[ωB97X-D3(BJ)] the gas-phase abstraction Zn(CH3)2 + H → Zn(CH2)(CH3) + H2: Hirshfeld charge q(Zn) in the first product = 0.46 e, new H-H bond length (product 2) = 0.76 angstrom, Mayer bond order of the newly formed hydrogen–hydrogen bond in the second product = 1.00